## *SiBrCl → *SiCl + *Br on NbSi₂(101̄2) (Si-terminated)
RPBE//rev-vdW-DF2 results
remark: not checked against measurements
reaction energy (each species adsorbed separately): -0.92 eV

## Si0.5Ge0.5(100)-(2×1), with one H on each dimer atom, band of the bend of SiH bonded to two Ge and Si (mixed with the bend of SiH bonded to three Ge; 5 modes per cell), 1.2 nm² cell
r2SCAN+rVV10 results
remark: one random arrangement of the alloy
harmonic wavenumber (intensity-weighted mean): 617 cm-1
harmonic wavenumber with D in place of H: 458 cm-1

## ZnInGaO₄ (R3m), Ir on the In site
DD-RSH-CAM results
remark: spin-orbit coupling matters here, and is left out; less sure for a partly filled d or f shell; the carriers may be the host's own; a charge may not be stable; the host's gap may be too wide
transition level above valence band (+4/+2): 0.87 eV
transition level below conduction band (+4/+2): 3.60 eV

## reaction [Al(C₂H₃O₂)(H₂O)₅]²⁺ + C₂H₃O₂⁻ ⇌ [Al(C₂H₃O₂)₂(H₂O)₄]⁺ + H₂O in aqueous solution, ligand, in any protonation state: acetate
ωB97M-V/C-PCM//B3LYP-D4 with no outer waters results
remark: the same calculation in ωB97M-V/SMD missed its lab check
log10 of the binding constant at 25 °C: 18.0

## HCl adsorbed on fluorinated anatase TiO2(101), with 5.2 terminal F and 5.2 bridging F per nm², coverage 0.86 per nm², intact
r2SCAN+rVV10 results
net Bader charge on the adsorbate: 0.02 e
vacuum level shift on adsorption: 0.09 eV

## wurtzite AlN alloyed with B at 16.7% of cation sites, where B-containing and B-free basal cation planes alternate, stress-free, Al40B8N48 cell
r2SCAN results
longitudinal sound speed along c at open circuit: 11.55 km/s

## clean Mo(110), MoO2Cl2 adsorbed on a full inhibitor layer of ethanol (bound by EtOH → C2H5O* + ½ H2; 5.9 per nm²), 1.54 nm² cell
r2SCAN+rVV10 results
remark: it binds more strongly between the inhibitors; the adsorbed precursor is ionized, so this holds only at about one per cell
shortest distance from the molecule's O to an inhibitor's H: 2.40 Å
height of the precursor's Mo above the undisturbed layer's top heavy atom: 2.3 Å
net Bader charge of the adsorbed molecule: -0.66 e

## silanol-terminated SiO₂ (α-cristobalite, (101) face) with 4.9 single ≡Si–OH sites per nm², O atom (in a molecule with no bond to the surface; bonded to C; accepting 2 H bonds from O) of intact adsorbed acetone, coverage 0.61 per nm²
PBEsol ΔSCF on r2SCAN+rVV10 geometries results
remark: not checked against measurements
core-level O 1s binding-energy shift (relative to O bonded to C in gaseous acetone): 0.58 eV

## amorphous indium gallium oxide with an atomic In:Ga ratio of 1:5, O atom (bonded to 3 Ga at 1.82 to 1.91 Å), defect-free, quenched sample 2
HSE06 on r2SCAN geometries results
remark: such values missed their lab check; a learned potential made the glass
quadrupole coupling C_Q of ¹⁷O: 6.79 MHz

## Si(001)-2×1 surface without adsorbates, band of the Si-P stretch of PH2 bonded to Si (mixed with the skeletal bend at Si bonded to C, P and two Si; skeletal bend at CH bonded to three Si; one mode per cell) at the reacting site after the step PH3(g) → PH2* + H* (at the two atoms of one dimer (bare Si and bare C)), 2.4 nm² cell
r2SCAN+rVV10 results
remark: the product may have lower forms
mean length of the stretching bonds: 2.266 Å
Cartesian force constant between the bond's two atoms (along the bond): 9.6 eV/Å²

## perovskite SrTiO3, (110) film clamped to the lattice of BaSnO3, space group Cc, pseudocubic axes a ≤ b
LDA results
remark: not checked against measurements; omits the quantum motion that keeps real SrTiO3 non-polar
mean polar displacement of Ti along a: 0.113 Å
mean polar displacement of Ti along b: 0.113 Å
mean polar displacement of Ti along c: 0.190 Å

## SrTiO₃ (perovskite, 8 f.u. cell, 4 Ca in place of Sr), one quasi-random cell, (001) film clamped to the lattice of LaNiO3, space group Pm, pseudocubic axes a ≤ b
r2SCAN+rVV10 results
remark: not checked against measurements; the perovskite cell's tilts and polarity may come from its cation order; for one orientation of the dopants; omits the quantum motion that keeps real SrTiO3 non-polar; includes local shifts around the defects
mean polar displacement of Ti along a: 0.000 Å
mean polar displacement of Ti along b: 0.005 Å
mean polar displacement of Ti along c: 0.125 Å